Computed values

Formula, Space group, Method, Remark, Result
W9C, Amm2, r2SCAN, -, volumetric mass density 18.64 g/cm^3; energy relative to the most stable decomposition products 61 meV per atom; E_coh per atom 7.91 eV per atom; DOS at E_F 0.33 per eV per atom
ScIn5O4, P2/m, r2SCAN, -, V/N 17.6 Å³/atom
NaCuSn2F10·2H2O (110) surface, P1, r2SCAN, perhaps lowered by a distortion, specific surface energy 0.25 J/m2
BeC2, P6/mmm, r2SCAN, -, calculated E_g 0.00 eV
FeGa2S5, Pmn21, r²SCAN+rVV10, -, heat of formation -0.59 eV per atom
FeGeF7, P21/c, r²SCAN+U+rVV10, -, heat of formation -2.58 eV per atom
InSn3Sb (100) surface, Imma, r²SCAN+rVV10, -, specific surface energy 0.60 J/m2
CoMn2Br6 (110) surface, Pnnm, r²SCAN+rVV10, -, specific surface energy 0.25 J/m2
Cr(BF4)F2, R3m, r²SCAN+U, -, volumetric mass density 2.65 g/cm^3; energy relative to the most stable decomposition products 86 meV per atom
V9Os3Ir2B22, P-6m2, r2SCAN, -, net spin moment 0.00 μB per atom
Cs3Cd2VSe6, C2/c, r2SCAN, -, V/N 36.5 Å³/atom
CuNi2O3, Ama2, r²SCAN+U, -, calculated E_g 1.03 eV